DFT results

formula; case; functional; remark; result
gaseous FeF(CO)⁻; triplet, anion of: carbonylfluoroiron; ωB97X-D3(BJ); -; "Hirshfeld atomic charge of Fe -0.10 e; Hirshfeld atomic charge of F -0.43 e; total Hirshfeld charge of the carbon monoxide ligand -0.47 e; net Hirshfeld spin population at the Fe site 2.56; net Hirshfeld spin population at the F site 0.04; Hirshfeld spin population on the carbonyl ligand -0.59"
gaseous FeBr; name: iron monobromide; ωB97X-D3(BJ); a ground state's spin is unsure; "Hirshfeld atomic charge of Fe 0.29 e; Hirshfeld atomic charge of Br -0.29 e; net Hirshfeld spin population at the Fe site 4.77; net Hirshfeld spin population at the Br site 0.23"